{"formula": "CaLa3Rh4Sn8", "sg": "No. 8", "xc": "HSE", "volume [Å³/atom]": 23.2}
{"formula": "Ir2Sb2SeS", "sg": "No. 4", "xc": "GGA-PBEsol", "volume [Å³/atom]": 19.0}
{"formula": "K3YCl6", "sg": "No. 148", "xc": "r²SCAN", "volume [Å³/atom]": 32.2}
{"formula": "Hf2ZnIn", "sg": "No. 123", "xc": "GGA-PBEsol", "volume [Å³/atom]": 19.0}
{"formula": "Hg3SeTe2", "sg": "No. 8", "xc": "PET-MAD-S 1.6 (machine-learned potential)", "volume [Å³/atom]": 33.6}
{"formula": "SrCaTi2O6", "sg": "No. 121", "xc": "r²SCAN", "volume [Å³/atom]": 11.6}
{"formula": "BaPdTe", "sg": "No. 109", "xc": "GGA-PBEsol", "volume [Å³/atom]": 28.3}
{"formula": "ordered Zr0.75Ti0.25Se2", "sg": "No. 164", "xc": "r2SCAN+D3(BJ)", "volume [Å³/atom]": 24.6}
{"formula": "GdO2", "sg": "No. 12", "xc": "GGA-PBEsol", "volume [Å³/atom]": 13.2}
{"formula": "Y4RhNi", "sg": "No. 15", "xc": "PET-MAD-S 1.6 (machine-learned potential)", "volume [Å³/atom]": 24.9}
{"formula": "LiCN4H2O", "sg": "No. 2", "xc": "HSE06+D3", "volume [Å³/atom]": 9.9}
{"formula": "Au2AlGaS4", "sg": "No. 23", "xc": "vdW-DF2", "volume [Å³/atom]": 24.6}